the gas-phase dissociation InCl(NMe3) → In(NMe3) + Cl was studied in PBE0-D3(BJ)//ωB97X-D3(BJ) (remark: not checked against measurements), where its 0 K bond dissociation energy equals 4.54 eV.
the F-transfer step from adsorbed AlH2F to the Ru(0001) surface, AlH2F* → AlH2* + F* was studied in r2SCAN+rVV10//rev-vdW-DF2 (remark: this method puts whole depositions too far uphill), where its reaction energy with each species adsorbed separately equals 1.90 eV.
Within r2SCAN ΔSCF on r2SCAN+rVV10 geometries, a Hf atom (bonded to 4 O, and to N of the surface) of intact adsorbed Hf(OiPr)4 on (0001)-oriented β-Si3N4 with surface concentrations of 6.0 × 10¹⁴ NH2/cm² and 6.0 × 10¹⁴ NH/cm² (adsorbed at a surface density of 0.67 × 10¹⁴ per cm²) (remark: its lab check passed, but had no case like this; its calibration, in a metal, may not carry over; less sure for a transition metal in a compound) is found to have a Hf 4f7/2 core-level binding energy (CLBE, from the surface's pre-adsorption vacuum level, aligned to one measured peak) of 20.06 eV.
Within r2SCAN+rVV10, single Ru atom on free-standing graphene with a six-atom vacancy (one ring removed) whose 6 edge atoms are substituted by O (remark: not checked against measurements; the atom falls into the opening, which then holds it; a hop in from further out wasn't calculated) is found to have a through-plane migration barrier across the sheet from the landing site of 0.00 eV.